DFT results

BaGeNi2 [R-3m, no. 166] | r²SCAN | magnetic moment 0.0 μB/atom
HK [Pm-3m, no. 221] | HSE06+D3 | magnetic moment 0.0 μB/atom
RbSb2Sn2 [R-3m, no. 166] | r²SCAN+rVV10 | magnetic moment 0.0 μB/atom
As4Ga3LiMg [P-43m, no. 215] | HSE06+D3 | magnetic moment 0.0 μB/atom
double perovskite NdO6Sr2Ta | r²SCAN (remark: 4f moments left out) | magnetic moment 0.0 μB/atom
Cs2S3Sn2 [I2_13, no. 199] | r²SCAN+rVV10 | magnetic moment 0.0 μB/atom
Mg2P9Si4Zn3 [C2, no. 5] | r²SCAN | magnetic moment 0.0 μB/atom
Ta3RhH [P42/mmc] | r²SCAN+rVV10 | magnetic moment 0.0 μB/atom
LuRh [Pm-3m, no. 221] | r²SCAN | magnetic moment 0.0 μB/atom
Y2HgO2 [I4/mmm] | r²SCAN | magnetic moment 0.0 μB/atom
NaSnN [P63mc] | optB86b-vdW | magnetic moment 0.0 μB/atom
Ca3PSb [Pnma, no. 62] | HSE | magnetic moment 0.0 μB/atom